[r2SCAN+U] tetragonal Sr2CoO4 (space group I4/mmm) (remark: the crystal is unstable): decomposition energy per O2 released = 1.23 eV per molecule
[r2SCAN+U+rVV10] rhombohedral Ba3Cr2WO9 (space group R-3m): density ρ = 6.82 g/cm³
[the learned potential PET-OMat (on structures that it relaxed and DFT didn't)] tetragonal Cu2FeI4 (space group I-42m), ion: Cu, by: vacancy: copper vacancy migration energy Em (machine-learning interatomic potential) = 0.35 eV, Em(V_Cu) for 3D percolation (MLIP) = 0.49 eV
[PBE] triclinic vanadium(III) borate (space group P-1): heat of formation = -2.26 eV per atom
[r2SCAN+U+rVV10] rhombohedral Ca7Fe2O10 (space group R-3m): volume per atom = 13.2 Å^3/atom
[r²SCAN] tetragonal BaGaGe5 (space group I-4m2): volume per atom = 25.0 Å^3/atom
[r2SCAN+U] tetragonal Ni4O5 (space group I4/m): maximum on-site magnetic moment = 1.42 μB, saturation magnetization = 0.00 T, spin polarization ratio at the Fermi energy (absolute value) = 0.0 %, E(lowest non-FM order) − E(FM) = -9 meV per magnetic atom
[r2SCAN+U] orthorhombic Na2VO3 (space group Fddd): volume per atom = 10.6 Å^3/atom